compound & symmetry & theory & Fermi-level DOS projected onto Pd 4d orbitals (per eV per Pd atom) & Fermi-level DOS projected onto Si 3p orbitals (per eV per Si atom) & Fermi-level DOS projected onto Bi 6s orbitals (per eV per Bi atom) & Fermi-level DOS projected onto Bi 6p orbitals (per eV per Bi atom) \\
\hline
Pd12SiBi3 & P4/mmm & r2SCAN & 0.52 & 0.38 & 0.058 & 1.02 \\